Computed values

Formula, Symmetry, Case, Functional, Remark, Result
B4 Dy1 O12 V3, R32, -, PBE+U, -, cell volume per atom 10.4 Å³ per atom
ordered W₀.₅Mo₀.₅S₂, -, "freestanding sheet, in-plane strain: -0.5%, biaxial", GFN1-xTB (tight binding), doubtful, hole eff. mass (directional harmonic avg.) 1.261 m_e